DFT results

DFT (PBE) run on tetragonal TiCaO₂S in P4/mmm finished: cell volume per atom = 15.0 Å^3/atom
optB86b-vdW run on PbSn4Te5 in I4/mmm finished: cell volume per atom = 32.6 Å^3/atom
DFT (PBEsol) run on tetragonal Au₄LaKO₈ in I4̄, (001) in-plane biaxial strain of -1% finished: cell volume per atom = 13.8 Å^3/atom
DFT (PBEsol) run on tetragonal Cu₄OCl₂ in I4/mmm finished: cell volume per atom = 14.4 Å^3/atom